Simulation summary

At the rev-vdW-DF2 level, Pt(cyclo[C(CH2)CHCHCHCH]) adsorbed on Pt(111) (remark: an adsorbate's ring lies on the surface, and has nearly left its metal) shows a q_Bader(ads) of 0.13 e, a work-function difference between the surface with and without the adsorbate, one adsorbate per 1.29 nm² of -1.21 eV and a highest adsorbate normal-mode frequency (harmonic approximation) of 3100 cm^-1.
At the rev-vdW-DF2 level, CH3CHI on Ru(0001) with 9.8 preadsorbed O atoms per nm² (1.02 nm² surface supercell) shows a q_Bader(ads) of 0.09 e, an adsorption-induced work function change of -1.06 eV and a highest adsorbate normal-mode frequency (harmonic approximation) of 3040 cm^-1.
According to r2SCAN+rVV10, EtOH adsorbed on AlN(10-10), with one NH2 on each top Al and one H on each top N (coverage 1.08 per nm², intact) has a total Bader charge summed over the adsorbate atoms, net of nuclear charge of -0.07 e and a vacuum level shift upon adsorption of -0.07 eV.
According to rev-vdW-DF2, Al(N(CH3)2)3 adsorbed on Al/Ni-terminated NiAl(110) precovered with 3.0 (EtCp) per nm² (1.64 nm² cell) (remark: it may split as it lands) has a q_Bader(ads) of 0.00 e, an adsorption-induced work function change of 0.04 eV and a highest adsorbate normal-mode frequency (harmonic approximation) of 3007 cm^-1.